Calculated properties

Formula & Space group & Theory & Result \\
\hline
tetragonal MnPdCu$_{2}$ & P4/mmm, no. 123 & r2SCAN meta-GGA & Mn 3d orbital occupancy per atom 5.5; manganese 3d band centre (filled states only, Fermi level at zero) -3.54 eV; Pd 4d orbital occupancy per atom 9.4; palladium 4d band centre (filled states only, Fermi level at zero) -3.65 eV; Cu 3d orbital occupancy per atom 9.8; copper 3d band centre (filled states only, Fermi level at zero) -3.14 eV \\
tetragonal Pt$_{6}$Cu$_{2}$Al & P4$_{2}$/mnm, no. 136 & r2SCAN meta-GGA & Pt 5d orbital occupancy per atom 9.0; platinum 5d band centre (filled states only, Fermi level at zero) -3.37 eV; Cu 3d orbital occupancy per atom 9.7; copper 3d band centre (filled states only, Fermi level at zero) -2.50 eV; Al 3p orbital occupancy per atom 2.2; aluminum 3p band centre (filled states only, Fermi level at zero) -4.89 eV \\
monoclinic KCuPuTeS$_{2}$ & P2$_{1}$/m, no. 11 & r2SCAN+rVV10 & K 3p orbital occupancy per atom 6.0; potassium 3p band centre (filled states only, Fermi level at zero) -13.91 eV; Cu 3d orbital occupancy per atom 9.7; copper 3d band centre (filled states only, Fermi level at zero) -2.39 eV; Pu 6d orbital occupancy per atom 2.3; Pu 5f orbital occupancy per atom 5.1 \\
Ba4Pt2Ga3 & C2/m & r2SCAN meta-GGA & Ba 5p orbital occupancy per atom 6.0; barium 5p band centre (filled states only, Fermi level at zero) -14.19 eV; Pt 5d orbital occupancy per atom 9.2; platinum 5d band centre (filled states only, Fermi level at zero) -3.25 eV; Ga 4s orbital occupancy per atom 1.5; gallium 4s band centre (filled states only, Fermi level at zero) -6.07 eV \\
orthorhombic Hf$_{3}$PdPt$_{2}$Zn$_{2}$Al & Amm2, no. 38 & r2SCAN meta-GGA & Hf 5d orbital occupancy per atom 3.1; hafnium 5d band centre (filled states only, Fermi level at zero) -2.80 eV; Pd 4d orbital occupancy per atom 9.3; palladium 4d band centre (filled states only, Fermi level at zero) -3.85 eV; Pt 5d orbital occupancy per atom 8.9; platinum 5d band centre (filled states only, Fermi level at zero) -4.33 eV \\
tetragonal Hf$_{3}$NbZn$_{4}$ & P4/mmm, no. 123 & r2SCAN meta-GGA & Hf 5d orbital occupancy per atom 3.6; hafnium 5d band centre (filled states only, Fermi level at zero) -2.06 eV; Nb 4d orbital occupancy per atom 4.8; niobium 4d band centre (filled states only, Fermi level at zero) -1.99 eV; Zn 3d orbital occupancy per atom 9.9; zinc 3d band centre (filled states only, Fermi level at zero) -7.47 eV \\
NdMoBO6 & P21/c & r2SCAN meta-GGA & O 2p orbital occupancy per atom 4.8; occupied O 2p band center relative to the valence band maximum -2.20 eV \\
BaLa3In2 & Pm & r2SCAN meta-GGA & Ba 5p orbital occupancy per atom 5.9; barium 5p band centre (filled states only, Fermi level at zero) -14.17 eV; La 5d orbital occupancy per atom 2.2; lanthanum 5d band centre (filled states only, Fermi level at zero) -1.23 eV; La 4f orbital occupancy per atom 0.1; lanthanum 4f band centre (filled states only, Fermi level at zero) -0.75 eV \\
Ta3Be2 & P4/mbm & r2SCAN meta-GGA & Ta 5d orbital occupancy per atom 3.9; tantalum 5d band centre (filled states only, Fermi level at zero) -1.56 eV \\
tetragonal ordered Ba$_{0.75}$Ca$_{0.25}$B$_{6}$ & P4/mmm, no. 123 & r2SCAN meta-GGA & Ba 5p orbital occupancy per atom 5.9; barium 5p band centre (filled states only, Fermi level at zero) -12.32 eV; B 2p orbital occupancy per atom 2.5; boron 2p band centre (filled states only, Fermi level at zero) -4.17 eV \\
triclinic KTlGeTe$_{3}$ & P$\bar{1}$, no. 2 & r2SCAN+rVV10 & K 3p orbital occupancy per atom 6.0; occupied K 3p band center relative to the valence band maximum -14.02 eV; Tl 6s orbital occupancy per atom 1.9; occupied Tl 6s band center relative to the valence band maximum -4.69 eV; Tl 6p orbital occupancy per atom 1.2; Ge 4s orbital occupancy per atom 1.4 \\
PtInGa3 & P21/m & r2SCAN meta-GGA & Pt 5d orbital occupancy per atom 8.9; platinum 5d band centre (filled states only, Fermi level at zero) -4.25 eV; In 5s orbital occupancy per atom 1.2; indium 5s band centre (filled states only, Fermi level at zero) -4.95 eV; In 5p orbital occupancy per atom 1.7; indium 5p band centre (filled states only, Fermi level at zero) -3.97 eV \\
Na2PuSnCl8 & P2/m & r2SCAN+U & Pu 6d orbital occupancy per atom 1.7; Pu 5f orbital occupancy per atom 5.2; occupied Pu 5f band center relative to the valence band maximum -1.03 eV; Sn 5s orbital occupancy per atom 1.5; occupied Sn 5s band center relative to the valence band maximum -5.93 eV; Sn 5p orbital occupancy per atom 1.5 \\
monoclinic barium calcium borate fluoride (BaCa(BO$_{3}$)F) & Cm, no. 8 & r2SCAN meta-GGA & Ba 5p orbital occupancy per atom 5.9; occupied Ba 5p band center relative to the valence band maximum -11.03 eV; B 2p orbital occupancy per atom 1.1; occupied B 2p band center relative to the valence band maximum -3.90 eV; O 2p orbital occupancy per atom 5.2; occupied O 2p band center relative to the valence band maximum -2.29 eV \\
Ni12Cu2Si7 & P-6 & r2SCAN meta-GGA & Ni 3d orbital occupancy per atom 8.9; nickel 3d band centre (filled states only, Fermi level at zero) -2.35 eV; Cu 3d orbital occupancy per atom 9.7; copper 3d band centre (filled states only, Fermi level at zero) -3.46 eV; Si 3p orbital occupancy per atom 3.1; silicon 3p band centre (filled states only, Fermi level at zero) -5.01 eV \\
orthorhombic Y$_{2}$Co$_{3}$Ge$_{5}$ & Ibam, no. 72 & r2SCAN meta-GGA & Y 4d orbital occupancy per atom 2.2; yttrium 4d band centre (filled states only, Fermi level at zero) -2.97 eV; Co 3d orbital occupancy per atom 8.0; cobalt 3d band centre (filled states only, Fermi level at zero) -1.73 eV; Ge 4s orbital occupancy per atom 1.4; germanium 4s band centre (filled states only, Fermi level at zero) -9.05 eV \\
tetragonal SrNiRhAs$_{2}$ & P4/nmm, no. 129 & r2SCAN meta-GGA & Ni 3d orbital occupancy per atom 8.9; nickel 3d band centre (filled states only, Fermi level at zero) -2.12 eV; Rh 4d orbital occupancy per atom 8.4; rhodium 4d band centre (filled states only, Fermi level at zero) -2.90 eV; As 4s orbital occupancy per atom 1.7; arsenic 4s band centre (filled states only, Fermi level at zero) -11.70 eV \\
In8GaBi6 & R-3 & r2SCAN+rVV10 & Bi 6s orbital occupancy per atom 1.7; bismuth 6s band centre (filled states only, Fermi level at zero) -10.89 eV; Bi 6p orbital occupancy per atom 3.2; bismuth 6p band centre (filled states only, Fermi level at zero) -2.97 eV \\
tetragonal Sn$_{4}$BiSb$_{5}$ & I4/mmm, no. 139 & r2SCAN+rVV10 & Sn 5s orbital occupancy per atom 1.6; tin 5s band centre (filled states only, Fermi level at zero) -6.89 eV; Sn 5p orbital occupancy per atom 2.3; tin 5p band centre (filled states only, Fermi level at zero) -3.45 eV; Bi 6s orbital occupancy per atom 1.9; bismuth 6s band centre (filled states only, Fermi level at zero) -11.11 eV \\
hexagonal LaNbSn$_{3}$ & P6$_{3}$/mmc, no. 194 & r2SCAN meta-GGA & La 5d orbital occupancy per atom 2.1; lanthanum 5d band centre (filled states only, Fermi level at zero) -2.84 eV; La 4f orbital occupancy per atom 0.2; lanthanum 4f band centre (filled states only, Fermi level at zero) -1.31 eV; Nb 4d orbital occupancy per atom 4.5; niobium 4d band centre (filled states only, Fermi level at zero) -2.19 eV \\
InGa3Al & C2/m & r2SCAN meta-GGA & In 5s orbital occupancy per atom 1.2; indium 5s band centre (filled states only, Fermi level at zero) -4.77 eV; In 5p orbital occupancy per atom 1.7; indium 5p band centre (filled states only, Fermi level at zero) -3.62 eV; Ga 4s orbital occupancy per atom 1.2; gallium 4s band centre (filled states only, Fermi level at zero) -5.63 eV \\
monoclinic C$_{8}$H$_{8}$OS & P2$_{1}$/c, no. 14 & r2SCAN+rVV10 & S 3p orbital occupancy per atom 3.8; occupied S 3p band center relative to the valence band maximum -2.86 eV \\
orthorhombic Hf$_{2}$NiPt & Amm2, no. 38 & r2SCAN meta-GGA & Hf 5d orbital occupancy per atom 3.0; hafnium 5d band centre (filled states only, Fermi level at zero) -2.69 eV; Ni 3d orbital occupancy per atom 8.8; nickel 3d band centre (filled states only, Fermi level at zero) -2.22 eV; Pt 5d orbital occupancy per atom 8.8; platinum 5d band centre (filled states only, Fermi level at zero) -4.54 eV \\
tetragonal CoNiRh$_{4}$Ga$_{2}$ & P4/mmm, no. 123 & r2SCAN meta-GGA & Ga 4s orbital occupancy per atom 1.2; gallium 4s band centre (filled states only, Fermi level at zero) -7.33 eV; Ga 4p orbital occupancy per atom 2.3; gallium 4p band centre (filled states only, Fermi level at zero) -4.02 eV \\
BP4S3Br3 & P21/m & r2SCAN+rVV10 & B 2p orbital occupancy per atom 2.3; P 3p orbital occupancy per atom 3.1; S 3p orbital occupancy per atom 4.3; Br 4p orbital occupancy per atom 5.2; occupied Br 4p band center relative to the valence band maximum -1.93 eV \\
cubic Pr$_{3}$Ir$_{4}$Ge$_{13}$ & Pm$\bar{3}$n, no. 223 & r2SCAN meta-GGA & Ge 4p orbital occupancy per atom 2.6; germanium 4p band centre (filled states only, Fermi level at zero) -3.56 eV \\
trigonal Mg$_{3}$Ag$_{4}$Zn$_{2}$In$_{2}$ & P$\bar{3}$m1, no. 164 & r2SCAN meta-GGA & Ag 4d orbital occupancy per atom 9.8; silver 4d band centre (filled states only, Fermi level at zero) -5.71 eV; Zn 3d orbital occupancy per atom 10; zinc 3d band centre (filled states only, Fermi level at zero) -7.92 eV; In 5s orbital occupancy per atom 1.3; indium 5s band centre (filled states only, Fermi level at zero) -5.96 eV \\
ScMgCu4In2 & P4/mmm & r2SCAN meta-GGA & Sc 3d orbital occupancy per atom 2.0; scandium 3d band centre (filled states only, Fermi level at zero) -2.16 eV; Cu 3d orbital occupancy per atom 9.8; copper 3d band centre (filled states only, Fermi level at zero) -3.40 eV; In 5s orbital occupancy per atom 1.3; indium 5s band centre (filled states only, Fermi level at zero) -6.46 eV \\
Hf5Sn3Se & P63/mcm & r2SCAN meta-GGA & Se 4p orbital occupancy per atom 4.4; selenium 4p band centre (filled states only, Fermi level at zero) -5.67 eV \\
tetragonal ordered YIr$_{2}$Ge$_{1.5}$Si$_{0.5}$ & P$\bar{4}$m2, no. 115 & r2SCAN meta-GGA & Y 4d orbital occupancy per atom 2.0; yttrium 4d band centre (filled states only, Fermi level at zero) -2.84 eV; Ir 5d orbital occupancy per atom 8.1; iridium 5d band centre (filled states only, Fermi level at zero) -3.22 eV; Ge 4s orbital occupancy per atom 1.3; germanium 4s band centre (filled states only, Fermi level at zero) -9.82 eV \\
monoclinic caesium cadmium triiodide (CsCdI$_{3}$) & C2/m, no. 12 & r2SCAN+rVV10 & Cs 5p orbital occupancy per atom 6.0; occupied Cs 5p band center relative to the valence band maximum -7.35 eV; Cd 4d orbital occupancy per atom 10; occupied Cd 4d band center relative to the valence band maximum -7.72 eV; I 5p orbital occupancy per atom 5.6; occupied I 5p band center relative to the valence band maximum -1.15 eV \\
monoclinic NaPb$_{2}$NpBr$_{8}$ & P2/m, no. 10 & r2SCAN+U & Pb 6s orbital occupancy per atom 2.0; occupied Pb 6s band center relative to the valence band maximum -7.17 eV; Pb 6p orbital occupancy per atom 1.3; Np 6d orbital occupancy per atom 1.7; Np 5f orbital occupancy per atom 4.2; occupied Np 5f band center relative to the valence band maximum -0.42 eV \\